DFT results

crystal & space group & system & theory & remark & energy relative to the Amm2 ordering [meV/atom] \\
\hline
CdHg3S2TeSe & Imm2 & Imm2 order with 100% unlike pairs & sX-LDA & doubtful: it includes the strain energy of another functional's geometry & -7.692 \\